DFT results

r²SCAN with HSE06 band edges run on ordered Ga0.75Al0.25P (P-43m, #215), arsenic incorporated on the gallium sublattice, ordered alloy finished: transition level above valence band (+2/+1) = 0.72 eV, transition level below conduction band (+2/+1) = 1.57 eV, transition level above valence band (+1/0) = 1.19 eV, transition level below conduction band (+1/0) = 1.09 eV